According to HSE, the (110) surface of Ba2S3 [I41md, no. 109] (8.6 Å slab) has a computed smallest direct gap of 3.114 eV.

At the GGA-PBE level, the (010) surface of fergusonite yttrium niobate [C2/c, no. 15] (10.9 Å slab) shows an ionization energy of 6.82 eV.

At the DFT-LDA level, Al substituting for Zn in zinc-blende ZnSe [F-43m] (1 in 16) shows a computed widest gap near the Fermi level of 0.985 eV and a computed gap between filled and empty levels of 0.000 eV. Measurements on undoped ZnSe (F-43m) find a band gap of 2.58 eV (298 K).

At the rVV10 level, Zn substituting for Sb (site 5 of 5) in BiSb5Se3Te6 [P1] (1 in 10) shows a substitution energy of 0.28 eV.